Calculated properties

| formula | symmetry | case | theory | remark | result |
|---|---|---|---|---|---|
| PdIn | C2/m | neutral In vacancy (next to 5 In and 6 Pd), 30-atom cell | r²SCAN | - | average outward displacement of the defect's nearest neighbors -0.025 angstrom; maximum host-atom displacement 0.160 angstrom |
| Tl₅Te₂Br | I4/mcm | neutral tellurium-on-bromine antisite defect, cell size N_atoms = 32 | r²SCAN | - | average outward displacement of the defect's nearest neighbors -0.087 angstrom; maximum host-atom displacement 0.101 angstrom |
| NbW₃S₅Se₃ | P3m1 | neutral sulfur-site vacancy (site 2 of 5), cell size N_atoms = 36 | r2SCAN+D3(BJ) | - | average outward displacement of the defect's nearest neighbors -0.020 angstrom; maximum host-atom displacement 0.060 angstrom |
| SnPt₃S₃Se₅ | Pm | neutral sulfur-site vacancy (next to 1 Pt and 2 Sn), cell size N_atoms = 24 | r2SCAN+D3(BJ) | - | average outward displacement of the defect's nearest neighbors 0.093 angstrom; maximum host-atom displacement 0.453 angstrom |
| TiPtNi₃Al₅ | P1 | neutral nickel-site vacancy (next to 8 Al and 4 Ni), cell size N_atoms = 30 | r²SCAN | - | average outward displacement of the defect's nearest neighbors -0.017 angstrom; maximum host-atom displacement 0.144 angstrom |
| YRuPO | P4/nmm | neutral ruthenium-on-yttrium antisite defect, cell size N_atoms = 32 | r²SCAN | - | average outward displacement of the defect's nearest neighbors 0.193 angstrom; maximum host-atom displacement 0.210 angstrom |
| Cs₃Au₂I | P4/mmm | neutral cesium-site vacancy (next to 4 Au, 6 Cs and 4 I), cell size N_atoms = 24 | r²SCAN | doubtful: the result may have an error that comes from the set-up or the analysis | average outward displacement of the defect's nearest neighbors 0.141 angstrom |
| RuCu4Al5 | Cm | neutral Cu vacancy (next to 6 Al, 3 Cu and 1 Ru), 30-atom cell | r²SCAN | - | average outward displacement of the defect's nearest neighbors -0.043 angstrom; maximum host-atom displacement 0.132 angstrom |
| YAlSi | P31m | neutral silicon-site vacancy (next to 3 Al and 6 Y), cell size N_atoms = 27 | r²SCAN | - | average outward displacement of the defect's nearest neighbors -0.020 angstrom; maximum host-atom displacement 0.083 angstrom |
| Sr₂ScO₃F | P4/nmm | neutral strontium-site vacancy (22-fold site), cell size N_atoms = 28 | r²SCAN | - | average outward displacement of the defect's nearest neighbors 0.075 angstrom; maximum host-atom displacement 0.095 angstrom |
| ScZnGaAl | Pmmm | neutral aluminum-on-scandium antisite defect, cell size N_atoms = 32 | r²SCAN | - | average outward displacement of the defect's nearest neighbors -0.039 angstrom; maximum host-atom displacement 0.056 angstrom |
| SrBi₂SnO₆ | R3 | neutral bismuth-site vacancy (site 1 of 2), cell size N_atoms = 30 | r²SCAN | - | average outward displacement of the defect's nearest neighbors 0.203 angstrom; maximum host-atom displacement 0.738 angstrom |
| NbCo₄Ag | F4̄3m | neutral niobium-on-silver antisite defect, cell size N_atoms = 24 | r²SCAN | - | average outward displacement of the defect's nearest neighbors 0.010 angstrom; maximum host-atom displacement 0.028 angstrom |
| Sc₂CoAl₃ | P6₃/mmc | neutral scandium-site vacancy, cell size N_atoms = 36 | r²SCAN | - | average outward displacement of the defect's nearest neighbors 0.000 angstrom; maximum host-atom displacement 0.136 angstrom |
| CaMgIn | P31m | neutral magnesium-site vacancy, cell size N_atoms = 27 | r²SCAN | - | average outward displacement of the defect's nearest neighbors -0.003 angstrom; maximum host-atom displacement 0.201 angstrom |
| YSc₅InN₇ | R3m | neutral nitrogen-site vacancy (site 2 of 7), cell size N_atoms = 42 | r²SCAN | - | average outward displacement of the defect's nearest neighbors 0.086 angstrom; maximum host-atom displacement 0.111 angstrom |
| Hf2PdAg3 | P4mm | neutral Ag vacancy (next to 4 Ag, 5 Hf and 1 Pd), 24-atom cell | r²SCAN | - | average outward displacement of the defect's nearest neighbors -0.069 angstrom; maximum host-atom displacement 0.111 angstrom |
| Fe₂PtPdNi₈ | P4/mmm | neutral palladium-site vacancy, cell size N_atoms = 48 | r²SCAN | - | average outward displacement of the defect's nearest neighbors -0.056 angstrom; maximum host-atom displacement 0.142 angstrom |
| Mg₂HgZn₂S₅ | Cm | neutral magnesium-site vacancy (site 1 of 2), cell size N_atoms = 30 | PBEsol | - | average outward displacement of the defect's nearest neighbors -0.124 angstrom; maximum host-atom displacement 0.169 angstrom |
| NbVMo₈Si₆ | C2 | neutral niobium-on-molybdenum antisite defect, cell size N_atoms = 32 | r²SCAN | - | average outward displacement of the defect's nearest neighbors 0.010 angstrom; maximum host-atom displacement 0.051 angstrom |
| TiNbWAl9 | Cm | neutral Al vacancy (next to 8 Al, 3 Ti and 1 W), 36-atom cell | r²SCAN | - | average outward displacement of the defect's nearest neighbors -0.043 angstrom; maximum host-atom displacement 0.164 angstrom |
| Ga₆PAs₄Sb | Pmm2 | neutral gallium-site vacancy (site 4 of 6), cell size N_atoms = 24 | r²SCAN | - | average outward displacement of the defect's nearest neighbors -0.091 angstrom; maximum host-atom displacement 0.222 angstrom |
| MnVP₂O₈F₂ | P1̄ | neutral manganese-on-phosphorus antisite defect, cell size N_atoms = 28 | r²SCAN | - | average outward displacement of the defect's nearest neighbors 0.131 angstrom; maximum host-atom displacement 0.201 angstrom |
| YRuGa | P6̄m2 | neutral yttrium-site vacancy, cell size N_atoms = 36 | r²SCAN | - | average outward displacement of the defect's nearest neighbors -0.071 angstrom; maximum host-atom displacement 0.206 angstrom |
| Co3BSn | Pm-3m | neutral Sn vacancy, 35-atom cell | r²SCAN | - | average outward displacement of the defect's nearest neighbors 0.057 angstrom; maximum host-atom displacement 0.084 angstrom |
| HfZr₂CrN₄ | I4̄m2 | neutral hafnium-site vacancy, cell size N_atoms = 32 | r²SCAN | - | average outward displacement of the defect's nearest neighbors 0.104 angstrom; maximum host-atom displacement 0.152 angstrom |
| Co₈Cu | I4/mmm | neutral copper-on-cobalt antisite defect (next to 10 Co and 2 Cu), cell size N_atoms = 27 | r²SCAN | - | average outward displacement of the defect's nearest neighbors 0.013 angstrom; maximum host-atom displacement 0.054 angstrom |
| La2Pt3AuSi4 | P-4m2 | neutral Pt-on-Si antisite (site 1 of 3), 30-atom cell | r²SCAN | - | average outward displacement of the defect's nearest neighbors 0.185 angstrom; maximum host-atom displacement 0.189 angstrom |
| Mg₃CdF₈ | Cmmm | neutral magnesium-site vacancy (site 1 of 2), cell size N_atoms = 24 | PBEsol | - | average outward displacement of the defect's nearest neighbors 0.170 angstrom; maximum host-atom displacement 0.238 angstrom |
| EuGa₂Al₂ | I4/mmm | neutral gallium-on-aluminum antisite defect, cell size N_atoms = 25 | PBEsol | - | average outward displacement of the defect's nearest neighbors -0.001 angstrom; maximum host-atom displacement 0.026 angstrom |
| BeO | P63/m | neutral Be vacancy, 36-atom cell | r²SCAN | - | average outward displacement of the defect's nearest neighbors 0.133 angstrom; maximum host-atom displacement 0.179 angstrom |
| HfTa5C6 | P-3m1 | neutral C vacancy (site 2 of 3), 48-atom cell | r²SCAN | - | average outward displacement of the defect's nearest neighbors 0.044 angstrom; maximum host-atom displacement 0.048 angstrom |